Simulation summary

Task: estimate the r²SCAN result for orthorhombic Zn5Pd4Ca2 in #69.
Answer: interband part of Im ε(ω) at a photon energy of 3 eV 7.5 and interband part of Im ε(ω) at a photon energy of 5 eV 4.8

Task: estimate the r²SCAN result for hexagonal Zn3PtNi2La3 in #189.
Answer: interband part of Im ε(ω) at a photon energy of 0.5 eV 101, interband part of Im ε(ω) at a photon energy of 0.75 eV 55, interband part of Im ε(ω) at a photon energy of 1 eV 35, interband part of Im ε(ω) at a photon energy of 1.25 eV 32, interband part of Im ε(ω) at a photon energy of 1.5 eV 25 and interband part of Im ε(ω) at a photon energy of 2 eV 16

Task: estimate the r²SCAN result for Zn2Ga2Bi in I4/mmm.
Answer: interband part of Im ε(ω) at a photon energy of 3 eV 10 and interband part of Im ε(ω) at a photon energy of 5 eV 2.3

Q: What does r²SCAN give for NiCu3 in Pnma?
A: The interband part of Im ε(ω) at a photon energy of 3 eV is 9.6 and the interband part of Im ε(ω) at a photon energy of 5 eV is 5.0.

Task: estimate the r²SCAN result for Sc3Cu2Ag in P4/mmm.
Answer: interband part of Im ε(ω) at a photon energy of 3 eV 8.1 and interband part of Im ε(ω) at a photon energy of 5 eV 7.8

Q: What does r²SCAN give for tetragonal In8Pd4Sr in #139?
A: The interband part of Im ε(ω) at a photon energy of 0.5 eV is 73, the interband part of Im ε(ω) at a photon energy of 0.75 eV is 63, the interband part of Im ε(ω) at a photon energy of 1 eV is 40, the interband part of Im ε(ω) at a photon energy of 1.25 eV is 30, the interband part of Im ε(ω) at a photon energy of 1.5 eV is 31 and the interband part of Im ε(ω) at a photon energy of 2 eV is 21.

Q: What does r²SCAN+rVV10 give for tetragonal MnRbTe2 in #119?
A: The interband part of Im ε(ω) at a photon energy of 0.5 eV is 23, the interband part of Im ε(ω) at a photon energy of 0.75 eV is 7.9, the interband part of Im ε(ω) at a photon energy of 1 eV is 3.5, the interband part of Im ε(ω) at a photon energy of 1.25 eV is 2.4, the interband part of Im ε(ω) at a photon energy of 1.5 eV is 1.6 and the interband part of Im ε(ω) at a photon energy of 2 eV is 0.23.

Task: estimate the r²SCAN result for orthorhombic SnLi2 in #63.
Answer: interband part of Im ε(ω) at a photon energy of 0.5 eV 20, interband part of Im ε(ω) at a photon energy of 0.75 eV 21, interband part of Im ε(ω) at a photon energy of 1 eV 19, interband part of Im ε(ω) at a photon energy of 1.25 eV 18, interband part of Im ε(ω) at a photon energy of 1.5 eV 16 and interband part of Im ε(ω) at a photon energy of 2 eV 21